When the aqueous [TeO(H2PO4)2(OH)3]⁻ ion (octahedral, singlet, ligand bound by 2 phosphoryl O, protonated at phosphoryl O ×4; ligand, in any protonation state: phosphate) is calculated with ωB97M-V/SMD//B3LYP-D4 with no outer waters, the intrinsic atomic orbital (IAO) charge of the Te atom is 2.81 e, the mean IAO partial charge per coordinated H2PO4 is -0.74 e, the oxo oxygen partial charge from intrinsic atomic orbital analysis is -0.98 e, the IAO group charge averaged over the hydroxide ligands is -0.45 e and the highest IAO charge on any H atom is 0.447 e.